Computed values

With r2SCAN meta-GGA, we obtain for CoCu5 (P4/mmm) (on the lattice of CoPt5) a lowest optical phonon at the zone centre (negative if imaginary) of 51.97 cm⁻¹.